Simulation summary

r2SCAN+rVV10 on rescaled r2SCAN geometries predicts that F bound to the C vacancy in CTi in Fm-3m, #225 (remark: not checked against measurements) has a base-10 logarithm of the number of vacancies per host atom needed to bind half of the fluorine atoms at 100 °C of -51.6, a base-10 logarithm of the number of vacancies per host atom needed to bind half of the fluorine atoms at 400 °C of -28.4 and a base-10 logarithm of the number of vacancies per host atom needed to bind half of the fluorine atoms at 800 °C of -17.6.